First-principles data

| compound | case | method | remark | Ea,des of the gaseous product at 250 °C (Arrhenius) [eV] | log10 k_des (k_des in s⁻¹) for the gaseous product at 250 °C |
|---|---|---|---|---|---|
| amorphous Si3N4 with surface densities of 4.3 NH2 and 4.3 NH per nm² | reaction N-H* + Si(nPr)(OMe)3 → N-Si(nPr)(OMe)2* + MeOH (Si(nPr)(OMe)3 = trimethoxy(propyl)silane), 1.16 nm² cell, gas at 10 Pa | transition-state theory on optB88-vdW//r2SCAN+rVV10 | not checked against measurements; its edge-sharing tetrahedra may be unusually reactive; one patch of a glass that a learned potential made; the slab has a lower form | 0.48 | 10.9 |
| OH-terminated amorphous SiO2 (4.1 OH nm⁻²) | reaction [C4H9O3P]H* + Hf(OtBu)4 → [C4H9O3P]Hf(OtBu)3* + tBuOH (Hf(OtBu)4 = tetrakis(tert-butoxo)hafnium) at a full inhibitor layer of butylphosphonic acid (bound by BuPO3H2 + OH* → PC4H10O3* + H2O; 3.4 per nm²), less one molecule per cell,, 1.45 nm² cell, gas at 10 Pa | transition-state theory on HSE06-D3(BJ)//r2SCAN+rVV10 | not checked against measurements; a chelated product may be lower; an upper limit; one patch of a glass that a learned potential made; the slab has a lower form; with estimated vibrations | 0.57 | 11.9 |